DFT results

r2SCAN gives the ruthenium monovacancy on the mixed ruthenium–silicon termination of CsCl-type RuSi(211) (unreconstructed surface) (remark: not checked against measurements; may include the magnetism of the slab's underside; uses lower magnetic states in which it wasn't relaxed; this ideal face wouldn't be stable in equilibrium) a jump attempt frequency along [01-1] in Vineyard's harmonic transition state theory of 6.9 THz and a magnitude of the imaginary mode frequency at the saddle point for the hop along [01-1] of 2.5 THz.

r2SCAN+rVV10 gives a free-standing (110) film of 6 cation layers cut from tetragonal (P42/nmc) ZrO2 (indexed on a 3.6 × 3.6 × 5.2 Å cell, with 2 NH3 taken up on each face per 26 Å² cell) (remark: not checked against measurements; it may have no barrier to the lower form; only metastable) a percentage change from bulk in the separation of cation layers 1 and 2 (labelled from the surface inwards, mean of upper and lower faces) of -3.5 %, a percentage change from bulk in the separation of cation layers 2 and 3 (labelled from the surface inwards, mean of upper and lower faces) of 1.7 % and a percentage change from bulk in the separation of cation layers 3 and 4 (labelled from the surface inwards, mean of upper and lower faces) of -0.4 %.

r2SCAN gives a nearest-neighbor C_O–Sn_Hf pair in monoclinic HfO2 (charge +2, at a 3-fold site of O, C1 symmetry, atom: the defect's C, with 3 O, 1 Sn and 1 Hf as neighbours) an on-site force constant along the stiffest axis (all other atoms fixed) of 46.3 eV/Å², a self-force constant along the middle principal axis with the rest of the lattice frozen of 28.3 eV/Å² and a lowest eigenvalue of the single-atom Hessian (all other atoms frozen) of 24.4 eV/Å².

harmonic transition-state theory on rev-vdW-DF2 gives the reaction H2O* + O* → 2 OH* on Ni/Si-terminated NiSi(010) (axes b < a < c) (remark: this method missed its lab check on barriers) a log10 of the forward rate constant in s⁻¹ at 200 °C, per site at unit coverages of 11.6, a log10 of the forward rate constant in s⁻¹ at 300 °C, per site at unit coverages of 11.7, a log10 of the forward rate constant in s⁻¹ at 400 °C, per site at unit coverages of 11.8 and a log10 of the backward rate constant in site⁻¹ s⁻¹ at 300 °C and unit coverages of 6.1.

scalar-relativistic ωB97M-V gives the Os + Au system (two neutral atoms in free space) (classical trajectories on the repulsive branch of the lowest potential curve found, at the stated c.m. energy) (remark: not checked against measurements) a transport cross section at 100 eV of 5.56 Å², a transport cross section at 300 eV of 3.73 Å², a transport cross section at 1000 eV of 2.26 Å² and a transport cross section at 3000 eV of 1.33 Å².

r2SCAN predicts that Bi-doped InAs (F-43m, 2.8×10²⁰ cm⁻³, 1.56% of As sites substituted) (ordered neutral dopants, r2SCAN+rVV10 lattice parameters of the pristine host, spin-orbit coupling neglected) (remark: the same calculation in HSE06 missed its lab check) has a calculated ΔE_g on doping (host-like band edges) of -0.027 eV.

r2SCAN gives an O atom (bonded to 1 In, 2 Ga and 1 Zn; 2.91 Å from the defect) at interstitial H (charge -1; as H on metal; nearest metals In at 1.8 Å, Zn at 2.0 Å, In at 2.2 Å, In at 2.7 Å and Zn at 2.8 Å) in amorphous form of InGaZnO4 (remark: not checked against measurements; a learned potential made the glass; usually not the lowest form at this charge; without the cell's charged background, about 0.2 eV higher per unit of positive charge; with the core hole its sign may differ) an O 1s binding energy shift in the initial-state approximation, relative to the O mean in the pristine film of -0.11 eV and an initial-state O 1s core-level binding energy shift relative to the same atom in the defect-free structure of -0.04 eV.

transition-state theory on RPBE//r2SCAN+rVV10 predicts that the etch step *RuOCl + *Cl → RuOCl2(g) (the Ru is an adatom, and takes Cl from the terrace) on Ru(0001) with 1.0 Cl per nm² on its terrace (1.01 nm² cell) (remark: not checked against measurements; a higher saddle may lie on the way; its electronic state is in doubt; the products lie above the transition state) has a log10 of the first-order rate constant k (s⁻¹) for crossing the barrier at 25 °C of -7.2, a log10 of the first-order rate constant k (s⁻¹) for crossing the barrier at 250 °C of 1.7 and a log10 of the first-order rate constant k (s⁻¹) for crossing the barrier at 600 °C of 6.3.

r2SCAN+rVV10 gives SiI4 on Si0.5Ge0.5(100)-(2×1):H, one H on every dimer atom (molecular adsorbate, areal density 0.82 nm⁻²) (remark: one random arrangement of the alloy) a shortest non-bonded adsorbate I to surface H distance of 3.11 Å and a largest I-Si bond length change, adsorbed minus free molecule of 0.005 Å.

ωB97M-V//PBE0-D3(BJ) predicts that the gas-phase reaction Sn(tBu)(NMe2)3 + HF → Sn(tBu)F(NMe2)2 + HNMe2 (remark: not checked against measurements) has a reaction enthalpy at 298 K of -75.0 kJ/mol, a Gibbs free energy change of the reaction at 298 K and 1 bar of -88 kJ/mol, a Gibbs free energy change of the reaction at 500 K and 1 bar of -97 kJ/mol and a Gibbs free energy change of the reaction at 700 K and 1 bar of -105 kJ/mol.

HSE06-D3(BJ)//r2SCAN+rVV10 gives the etch step (*O)SiF3 + HF(g) → *OH + SiF4(g) (HF breaking the last Si-O back bond, with a neighbouring group of the surface as the proton's relay; once the site has reacted with 1 HF) on amorphous SiO2 with an OH coverage of 4.1 nm⁻² (site with one Si atom initially bonded to three F (1.56, 1.57, 1.57 Å) and one O (1.59 Å), 1.45 nm² surface cell) (remark: r2SCAN+rVV10 missed its lab check on barriers; a higher saddle may lie on the way; a lower path may exist; one patch of a glass that a learned potential made; one site of one small amorphous model; the saddle covers only a later part of the step; the surface is metastable, as it has a lower form) an E_a from the adsorbed state of 2.52 eV and a relative energy of the transition state, with the separated reactants as zero of 1.80 eV.

PBE0-D3(BJ)//ωB97X-D3(BJ) gives the gas-phase ion-pair formation e⁻ + Ru(C6H6)(cod) → Ru(cod)⁻ + C6H6⁺ + e⁻ (cod: 1,5-cyclooctadiene) (remark: not checked against measurements) a thermodynamic threshold energy at 0 K of 11.31 eV.